Computed values

At the r²SCAN level, K3NaN4F2 [Cm, #8] (remark: without LO-TO splitting) shows an ω_max(Γ) of 1938 cm-1.
At the GGA-PBEsol level, Li2CdI4 [P-42m] (-1.2% biaxial strain in the (001) plane) shows a frequency of the lowest Γ-point optical mode (negative values denote imaginary frequencies) of 39.20 cm-1, an orientationally averaged electronic relative permittivity εr,∞ of 3.941, a zero-frequency electronic refractive index (directional average) of 1.985 and a linear birefringence (e-ray index minus o-ray index) of -0.004.